Calculated properties

r2SCAN meta-GGA predicts that the Mo_Rh substitutional defect at the coincidence interface between RhAl(110) and O-terminated SiO2(0001) (α-quartz) (solute at an Rh site, 0.8 Å from the interface plane, 1.25 nm² of interface per solute atom, matching 10:6 surface unit cells, rotated 0°, SiO2 at 0.9% and -1.1% strain) (remark: not checked against measurements; an idealized interface, with no sites tried inside the SiO2; the partner has distorted) has a ΔE_seg from a substitutional site in bulk RhAl (negative = attractive) of -0.62 eV.
r2SCAN meta-GGA predicts that an O atom (bonded to 3 Ga; 3.18 Å from the defect) at an O vacancy (charge 0; the missing O was bonded to 2 Ga and 1 Zn; nearest metals Ga at 1.6 Å, Ga at 1.7 Å, Zn at 2.6 Å, Ga at 3.0 Å and Ga at 3.3 Å) in a-GaZnO (Ga:Zn = 5:1) (remark: such values missed their lab check; a learned potential made the glass) has a ¹⁷O quadrupolar coupling constant C_Q of 4.35 MHz and a quadrupole asymmetry parameter η of 0.75.